Formula & Space group & Case & experiment & Theory & Remark & Result \\
\hline
Al8YCa3 & P3m1, trigonal & neutral interstitial boron atom (B(i)), 36 atoms/cell & - & HISS & - & density of states N(E) averaged over approximately E_F ± 0.4 eV 0.377 states/eV per atom \\
C15 V2Ta & Fd-3m, cubic & scandium atom occupying a vanadium lattice site (Sc(V)), 1 out of 16 & - & WC & - & density of states N(E) averaged over approximately E_F ± 0.4 eV 1.332 states/eV per atom \\
gallium(III) phosphide(100) surface & P4_2/mnm, tetragonal & 13.3-Å-thick slab & GaP (F-43m): ionisation energy 5.65 eV ((100) face, cleaned and annealed surface, UV photoemission) & PBEsol & - & valence band maximum below the vacuum level 5.38 eV \\
Al2GaCuRh2Hf3 & Amm2, orthorhombic & - & - & PET-OMAD-S (machine-learned potential) & - & E_form -0.70 eV/atom \\
NbZnF6 & P312, trigonal & - & - & PBEsol+DMFT & - & maximum long-time d-shell magnetic moment in the paramagnetic phase 0.932 μB; maximum short-time (τ = 0) d-shell moment 1.327 μB \\
Ba7Sb4O(001) surface & C2/m, monoclinic & 9.7-Å-thick slab & - & HSE06 & - & surface energy 0.38 J m-2 \\
SnAlS2(11-20) surface & R-3m, rhombohedral & 6.9-Å-thick slab & - & r2SCAN & - & surface energy 0.32 J m-2 \\
TlYGeBr6 & P312, trigonal & - & - & PET-OMat-S (machine-learned potential) & - & E_form -1.40 eV/atom \\
silver astatide(110) surface & F-43m, cubic & 9.4-Å-thick slab & - & WC & - & theoretical electronic band gap 1.25 eV \\
GaNb2N & P6_3/mmc, hexagonal & zinc atom occupying a gallium lattice site (Zn(Ga)), doped with 25% zinc & - & MVS & - & density of states N(E) averaged over approximately E_F ± 0.4 eV 0.442 states/eV per atom \\
Ni4La3Si2 & C2/m, monoclinic & - & - & HSE12 & - & density of states N(E) averaged over approximately E_F ± 0.2 eV 0.529 states/eV per atom \\
Co2YP2 & P-3m1, trigonal & carbon atom occupying a phosphorus lattice site (C(P)), 1 out of 12 & - & r2SCAN & - & density of states N(E) averaged over approximately E_F ± 0.4 eV 0.639 states/eV per atom \\
GaMo2C MAX phase & - & silver atom occupying a molybdenum lattice site (Ag(Mo)), doped with 6.25% silver & - & HISS & - & density of states N(E) averaged over approximately E_F ± 0.4 eV 0.371 states/eV per atom \\
L21 SnPd2Tm(110) surface & - & 4.7-Å-thick slab & - & PBEsol+U & doubtful: it includes the strain energy of another functional's geometry & surface energy -0.02 J m-2 \\
Au6SrBa2(10-10) surface & P6/mmm, hexagonal & 7.1-Å-thick slab & - & HSE06 & - & theoretical electronic band gap 0.00 eV \\
ZnCoRh2Sc4 & R-3m, rhombohedral & titanium atom occupying a scandium lattice site (Ti(Sc)) (next to 1 Co, 4 Rh, 6 Sc and 3 Zn), 1 out of 16 & - & r2SCAN+SOC & - & substitutional energy 0.35 eV \\